Calculated properties

AuCuIn2O4 [#187] (external pressure of 4 GPa) was studied in DFT-PBEsol, where its atomic volume equals 13.7 Å³ per atom.

Within DFT (LDA), TaAu [#221] ((1+1) SL) is found to have an atomic volume of 17.0 Å³ per atom.

Within DFT (LDA), Mg3N2 [#167] is found to have an atomic volume of 11.6 Å³ per atom.

Hg4Se3S [#38] was studied in SG4, where its atomic volume equals 29.6 Å³ per atom.

Within MS2, Be5Se2Te3 [#119] is found to have an atomic volume of 20.0 Å³ per atom.

V5RuSi2 [P-4m2] was studied in DFT-HSE06, where its atomic volume equals 12.5 Å³ per atom.

In2Al5Sb7 [#160] was studied in DFT-r2SCAN, where its atomic volume equals 31.0 Å³ per atom.

Within HSE12, LaScOs [P4/nmm] is found to have an atomic volume of 23.3 Å³ per atom.

Within HSEsol+SOC, Ti2NbAl3 [#65] is found to have an atomic volume of 15.8 Å³ per atom.

Mg2ZnO3 [#187] was studied in MACE-MPA-0 (machine-learned potential), where its atomic volume equals 11.4 Å³ per atom.

Mg2Hg4Se3S3 [#1] was studied in DFT-PBEsol, where its atomic volume equals 26.0 Å³ per atom.

Within OFR2, L10 PtPd [#123] is found to have an atomic volume of 14.8 Å³ per atom.

In4GaP3Sb2 [R3m] was studied in r²SCAN+D4, where its atomic volume equals 27.9 Å³ per atom.

Within DFT-PBEsol, SrTiNb2O8 [#12] is found to have an atomic volume of 15.6 Å³ per atom.

Within MACE-MPA-0 (machine-learned potential), YInS2 [#160] is found to have an atomic volume of 26.2 Å³ per atom.

Within r²SCAN+D3(BJ), Ti2GaB3 [#44] is found to have an atomic volume of 10.2 Å³ per atom.

Within DFT-PBEsol, Zr6NiGa2 [#189] (external pressure of 4 GPa) is found to have an atomic volume of 18.7 Å³ per atom.

Mg3Pt2Cu [#65] was studied in DFT-PBEsol, where its atomic volume equals 15.3 Å³ per atom.

Within HISS+SOC, V3MoN4 [#187] is found to have an atomic volume of 8.6 Å³ per atom.

NaBe4As3 [#123] was studied in DFT-PBEsol, where its atomic volume equals 16.1 Å³ per atom.

Within DFT-r2SCAN, Co2Pt8ZnCd [#139] (external pressure of 15 GPa) is found to have an atomic volume of 13.9 Å³ per atom.

K2AgIrCl6 [#164] was studied in DFT (LDA), where its atomic volume equals 24.9 Å³ per atom.

Mg3HgTe4 [#215] (external pressure of 6 GPa) was studied in DFT-r2SCAN, where its atomic volume equals 30.3 Å³ per atom.

AgIn2AsSe2 [#119] was studied in DFT-r2SCAN, where its atomic volume equals 28.2 Å³ per atom.